Calculated properties

r2SCAN+rVV10 gives a CsN3(112)/hexagonal MoTe2(0001) stack a work of interfacial separation of 0.264 J/m2, a closest atomic contact across the interface of 3.57 Å and an interface dipole potential of -0.470 eV.
r2SCAN+rVV10 predicts that Ag(001) on ZrO2(−111) (baddeleyite structure) (remark: this method failed a lab check: a work of adhesion's change between two substrates) has a work of separation (WoS) of 0.770 J/m2, a work of adhesion (capped at twice the metal surface energy) of 0.773 J/m2 and a θc of 114 degrees. In the lab, Ag on ZrO2 shows a work of adhesion of 0.43 J/m² (liquid metal).
r2SCAN+rVV10 with HSE06 band edges gives the CaMg2Sb2(0001)/InP(111)B interface, coincidence cell 2 a VBM of CaMg2Sb2 relative to InP of 0.0222 eV and a CBM of CaMg2Sb2 relative to InP of -0.185 eV.
r2SCAN+rVV10 gives a Si(100)/Sr4P2O(001) stack a work of interfacial separation of 1.39 J/m2, a closest atomic contact across the interface of 2.29 Å and an interface dipole potential of 2.03 eV.
r2SCAN gives the MoOs/Al2O3 interface (remark: a learned potential made the glass; this method failed a lab check: effective work function on HfO₂) an effective work function of 4.19 eV.
r2SCAN+rVV10 gives Cmcm NiB(010) on Fm-3m Cu(110), fit 2 a work of interfacial separation of 3.00 J/m2, a closest atomic contact across the interface of 2.01 Å and a contact potential difference Φ(NiB) − Φ(Cu) of 0.607 eV.
r2SCAN+rVV10 gives a VN(100)/FeP2(101) stack (remark: this method failed a lab check: work of separation) a work of interfacial separation of 1.78 J/m2.
r2SCAN+rVV10 gives Cmc21 Sr2Nb2O7(010) on P63/m Si3N4(10-10) a work of interfacial separation of 1.71 J/m2, a closest atomic contact across the interface of 1.71 Å and an interface dipole potential of -2.87 eV.
r2SCAN+rVV10 predicts that a MgAl2C2(10-11)/Si(111) stack, coincidence cell 2 has a closest atomic contact across the interface of 1.98 Å.
r2SCAN+rVV10 predicts that a Mg(10-10)/HfN(100) stack has a work of interfacial separation of 1.46 J/m2, a closest atomic contact across the interface of 2.24 Å and a contact potential difference Φ(Mg) − Φ(HfN) of 1.42 eV.
r2SCAN+rVV10 predicts that a ScNiSb(110)/CaMg2As2(10-11) stack has a work of interfacial separation of 0.943 J/m2, a closest atomic contact across the interface of 2.62 Å and an interface dipole potential of 1.21 eV.
r2SCAN+rVV10 gives a LaNi2(110)/Cu2ZnGeS4(110) stack, coincidence cell 2 a closest atomic contact across the interface of 2.14 Å and an interface dipole potential of -2.21 eV.